- single Pb adatom on Cl-terminated Si(111) (one Cl per surface Si atom): rev-vdW-DF2 (remark: the same calculation in r2SCAN+rVV10 missed its lab check on metal adatoms) E$_{ads}$ (vs. isolated atom, negative = bound) -1.133 eV
- interstitial F at the asymmetric 52.2° grain boundary (3 -4 0)/(2 -11 10) (Σ75) in bcc Mo, site ranked 117 of 129 from the most stable by a learned potential, 0.67 solute atoms per nm²: r²SCAN + Landauer transport (remark: this method missed its lab check on pure metals' clean boundaries) solute-induced increase in specific grain boundary resistance 0.048 fΩ m², areal resistance 0.993 fΩ m², R̄ (incident from (3 -4 0) grain) 54.3 %, R̄ (incident from (2 -11 10) grain) 53.5 %, G/A (Landauer) 0.5429 ×10¹⁵ S/m²
- free-standing Hf$_{0.5}$Zr$_{0.5}$O$_2$ slab (parent phase: tetragonal P42/nmc, orientation: (101), cation layers: 6), indexed on a 3.6 × 3.6 × 5.2 Å cell, Hf and Zr in alternate planes, 1×2 cell, bare, doped with 1 Si for Hf per 90 Å² cell, dopants in the outermost cation layer at the face with the lower vacuum level before doping: r²SCAN+rVV10 (remark: not checked against measurements) layer-resolved mean bond-vector change on doping, cation layer 1 from the higher-E$_{vac}$ face of the pristine film 0.02 Å, layer-resolved mean bond-vector change on doping, cation layer 2 from the higher-E$_{vac}$ face of the pristine film 0.02 Å, layer-resolved mean bond-vector change on doping, cation layer 3 from the higher-E$_{vac}$ face of the pristine film 0.03 Å, layer-resolved mean bond-vector change on doping, cation layer 4 from the higher-E$_{vac}$ face of the pristine film 0.07 Å, layer-resolved mean bond-vector change on doping, cation layer 5 from the higher-E$_{vac}$ face of the pristine film 0.15 Å, layer-resolved mean bond-vector change on doping, cation layer 6 from the higher-E$_{vac}$ face of the pristine film 0.31 Å
- β-Si3N4(0001) with 6.0 NH2 and 6.0 NH per nm², etch step (*N)2(*NH)Si(SH) + HF(g) + H2O(g) → (*N)2SiF(SH) + *NH2 + H2O(g) (HF breaking the Si-N back bond (to *NH), with H2O as the proton's relay), 1.50 nm² cell: r²SCAN+rVV10 (remark: the path runs on past a lower adduct) ΔZPE of reaction (isolated reactants to isolated products) 0.13 eV
- low-density non-crystalline InGaZnO$_4$ (mass density 4.75 g/cm³), Zn atom (with a share of the trapped electrons; neighbours O at 1.97, 2.06 and 2.10 Å; nearest metal Ga at 2.45 Å; 2.72 Å from the defect) at interstitial H (charge -1; as a hydroxyl; nearest metals Zn at 2.6 Å, Zn at 2.7 Å, In at 3.0 Å, Ga at 3.5 Å and In at 3.8 Å): HSE06 on r²SCAN geometries (remark: such values missed their lab check; a learned potential made the glass; the structure isn't a minimum in HSE06; metals trap two of the electrons, and in HSE06 such forms are almost never as stable as charge +1; includes a lasting rearrangement of the glass) QCC C_Q for Zn-67 25.0 MHz, electric field gradient asymmetry parameter 0.77
- pristine anatase TiO$_2$(101), surface Ti atom (bonded to 5 O, and to O of the adsorbate; 0.7 Å below the adsorbate-free surface's top heavy atom) beside intact adsorbed SiMe3(OMe), surface coverage 0.86 nm⁻²: r²SCAN+rVV10 shortest Ti–O bond 1.83 Å, distance from Ti to its farthest bonded O neighbor 2.07 Å, Ti–O(ads) bond length 2.27 Å
- SiO2 on the polar faces of GaN, Ga atom (bonded to 2 O at 1.78 to 2.04 Å and 2 N at 1.91 to 1.92 Å; 2.0 Å from the defect's centre; 0.7 Å into the GaN from the interface at the Ga face (0001) of GaN) at an N vacancy (charge 0; spin moment 1 μB; 1.3 Å into the GaN from the interface at the Ga face (0001) of GaN) in a stack: HSE06 (remark: one small model of the interface; atoms move off their sites) IAO-derived net atomic charge q(Ga) in the ground state 0.99 e
- amorphous In-Zn oxide (In:Zn = 1:2), O atom (bonded to 2 In and 2 Zn; 3.58 Å from the defect) at interstitial H (charge -1; as a hydroxyl; nearest metals Zn at 2.7 Å, In at 2.7 Å, Zn at 2.8 Å, Zn at 3.1 Å and Zn at 3.1 Å): r2SCAN (remark: not checked against measurements; a learned potential made the glass; it may ionize in a larger cell; metals trap two of the electrons, and in HSE06 such forms are almost never as stable as charge +1; includes a lasting rearrangement of the glass; without the cell's charged background, about 0.2 eV higher per unit of positive charge; with the core hole its sign may differ) O 1s binding energy shift in the initial-state approximation, relative to the O mean in the pristine film 0.42 eV, defect-induced initial-state shift in the O 1s binding energy of the same atom 0.09 eV